DFT results

hexagonal CoScO3 (space group P63/mmc, hexagonal), at 3 GPa | r2SCAN (remark: doubtful: it includes the strain energy of another functional's geometry) | enthalpy relative to the P4mm structure -304.8 meV/atom
orthorhombic Ti2BiNaO6 (space group Cmm2, orthorhombic), at 4 GPa | PBE (remark: doubtful: it includes the strain energy of another functional's geometry) | enthalpy relative to the P4mm structure 0.070 meV/atom